compound  method  result
NaI(110)/TlI(001)  r2SCAN+rVV10  work of separation per unit area 0.458 J/m²; minimum interfacial distance 3.05 Å; interface dipole (ID) -0.0391 eV
Hf3Ge2(100)/ZrC(100)  r2SCAN+rVV10  work of separation per unit area 2.76 J/m²; minimum interfacial distance 2.14 Å; work function difference (film minus the substrate) -0.494 eV
AgScO2(0001)/CuGaSe2(101)  r2SCAN+rVV10  work of separation per unit area 1.44 J/m²; minimum interfacial distance 1.81 Å; interface dipole (ID) -1.42 eV
LiOH(001)/CaMg2Bi2(0001)  r2SCAN+rVV10  work of separation per unit area 0.479 J/m²; minimum interfacial distance 2.04 Å; interface dipole (ID) -2.98 eV